First-principles data

hydrogen-terminated Si(001) 2×1 surface, band of the Ge-H stretch of GeH bonded to Ge and two Si (2 modes per cell) at the reacting site before the step BH3(g) + H* → BH2* + H2(g) (at a surface Ge atom next to Ge), slab model with a cell area of 2.4 nm² / rev-vdW-DF2 (remark: not checked against measurements) / infrared band strength per cell for out-of-plane polarisation: 51 km/mol